Simulation summary

- Zr3Cr2C2N3 (space group I4mm): PET-OMat-S (machine-learned potential) modulus of rigidity (Hill average) 130.0 GPa, polycrystalline Young's modulus (Hill) 323.6 GPa, C11 392.0 GPa, C12 138.0 GPa, C13 105.8 GPa, C33 416.7 GPa
- AlOsNbMg (space group F-43m, no. 216): N12 modulus of rigidity (Hill average) 77.31 GPa, polycrystalline Young's modulus (Hill) 202.2 GPa, C11 233.9 GPa, C12 146.4 GPa, C44 113.1 GPa
- Al8P5As3 (space group Pm): MACE-MPA-0 (machine-learned potential) modulus of rigidity (Hill average) 40.99 GPa, polycrystalline Young's modulus (Hill) 107.1 GPa, total energy with respect to the Amm2 configuration with 38% unlike-atom pairs 0.708 meV per atom, Poisson's ratio ν_H in the Hill approximation 0.307, Vickers hardness predicted by an empirical model 6.189 GPa, polycrystalline longitudinal elastic wave velocity v_l 7.170 km s⁻¹
- Ga3ZnLa (space group I-4m2, no. 119): PET-MAD-S 1.6 (machine-learned potential) modulus of rigidity (Hill average) 38.03 GPa, polycrystalline Young's modulus (Hill) 98.03 GPa, C11 127.2 GPa, C12 49.92 GPa, C13 53.73 GPa, C33 127.5 GPa
- MoLu6O12 (space group R-3, no. 148), keeping the Sc6MoO12 lattice: DFT (r2SCAN) modulus of rigidity (Hill average) 91.49 GPa, polycrystalline Young's modulus (Hill) 246.3 GPa, C11 396.2 GPa, C12 244.6 GPa, C13 175.5 GPa
- Al2OsB2 (space group P4/mbm, no. 127): SevenNet-0 (machine-learned potential) modulus of rigidity (Hill average) 80.47 GPa, polycrystalline Young's modulus (Hill) 217.9 GPa, C11 424.2 GPa, C12 233.5 GPa, C13 169.4 GPa, C33 302.2 GPa
- MgCdSe2 (space group Amm2): PET-MAD-S 1.6 (machine-learned potential) modulus of rigidity (Hill average) 9.33 GPa, polycrystalline Young's modulus (Hill) 24.93 GPa, Poisson's ratio ν_H in the Hill approximation 0.337, polycrystalline longitudinal elastic wave velocity v_l 2.978 km s⁻¹, aggregate shear-wave velocity V_S 1.478 km s⁻¹, elastic Debye temperature θ_D 161.4 K
- Zn4Cu3Mn (space group P4/mmm, no. 123): MACE-MPA-0 (machine-learned potential) modulus of rigidity (Hill average) 36.79 GPa, polycrystalline Young's modulus (Hill) 98.75 GPa, C11 152.0 GPa, C12 56.67 GPa, C13 101.7 GPa, C33 117.2 GPa
- SnAl2ZnN4 (space group Pm, no. 6): PET-OMAD-S (machine-learned potential) modulus of rigidity (Hill average) 83.88 GPa, polycrystalline Young's modulus (Hill) 215.6 GPa, Poisson's ratio ν_H in the Hill approximation 0.285, polycrystalline longitudinal elastic wave velocity v_l 7.385 km s⁻¹, aggregate shear-wave velocity V_S 4.046 km s⁻¹, elastic Debye temperature θ_D 588.1 K
- Pd6CoTa (space group P-6m2, no. 187): PET-OMat-S (machine-learned potential) modulus of rigidity (Hill average) 63.28 GPa, polycrystalline Young's modulus (Hill) 170.3 GPa, C11 282.0 GPa, C12 136.8 GPa, C13 126.4 GPa, C33 316.2 GPa
- OsBaGeO6 (space group P-31c, no. 163): MACE-MPA-0 (machine-learned potential) modulus of rigidity (Hill average) 33.52 GPa, polycrystalline Young's modulus (Hill) 89.04 GPa, maximum phonon frequency at Γ (simulation cell) 682.7 cm-1, relative energy E_rel (reference: P312 ordering) -1.843 meV per atom, Poisson's ratio ν_H in the Hill approximation 0.328, polycrystalline longitudinal elastic wave velocity v_l 4.665 km s⁻¹
- AlGa4AgSe8 (space group P-42m, no. 111): MACE-MPA-0+D3(BJ) (machine-learned potential) modulus of rigidity (Hill average) 18.72 GPa, polycrystalline Young's modulus (Hill) 48.72 GPa, C11 60.21 GPa, C12 39.55 GPa, C13 30.58 GPa, C33 50.17 GPa
- CGe14Si (space group P3m1, no. 156): PET-OMat-S (machine-learned potential) modulus of rigidity (Hill average) 42.91 GPa, polycrystalline Young's modulus (Hill) 104.5 GPa, C11 119.4 GPa, C12 38.94 GPa, C13 22.62 GPa, C33 148.8 GPa
- TiMo3V2N6 (space group P3m1): PET-OMat-S (machine-learned potential) modulus of rigidity (Hill average) 209.4 GPa, polycrystalline Young's modulus (Hill) 515.7 GPa, C11 520.2 GPa, C12 161.4 GPa, C13 211.8 GPa, C33 712.5 GPa
- Ca3MgO (space group Pm-3m): MACE-MPA-0 (machine-learned potential) modulus of rigidity (Hill average) 17.69 GPa, polycrystalline Young's modulus (Hill) 46.10 GPa, C11 46.19 GPa, C12 35.26 GPa, C44 36.73 GPa, Poisson's ratio ν_H in the Hill approximation 0.302
- Fe7SrO12 (space group Im-3, no. 204): MACE-MPA-0 (machine-learned potential) modulus of rigidity (Hill average) 57.69 GPa, polycrystalline Young's modulus (Hill) 154.0 GPa, C11 216.0 GPa, C12 125.0 GPa, C44 67.63 GPa, Poisson's ratio ν_H in the Hill approximation 0.335